{"formula": "missing O atom with F added, near the boundary of amorphous SiO2 on amorphous InGaZnO4", "case": "2.2 Å into the amorphous InGaZnO4 from interface 1", "xc": "r²SCAN", "remark": "one site in one model; a lower structure may be missing; not checked against measurements", "binding energy relative to interstitial F 5.1 Å into amorphous InGaZnO4, bound positive, Fermi level at the amorphous InGaZnO4 valence band edge [eV]": 1.12, "binding energy (positive if bound) relative to interstitial F 5.1 Å into the amorphous InGaZnO4, Fermi level at mid-gap of amorphous InGaZnO4 [eV]": 2.16, "binding energy versus interstitial F 5.1 Å into amorphous InGaZnO4, positive if bound, n-type limit with EF at the a-InGaZnO4 CBM [eV]": 2.16}